{"formula": "m-HfO2", "case": "tin atom occupying a hafnium lattice site paired with a tungsten atom occupying a hafnium lattice site, charge -2, spin 1, about C1 symmetry, nucleus: Sn with 4 O at 2.16 to 2.47 Å, part of the defect, 3.25 Å from the atom with the most spin", "xc": "r2SCAN on HSE06 geometries", "spin-up minus spin-down electron count in the atom's Voronoi cell [electrons]": 0.003}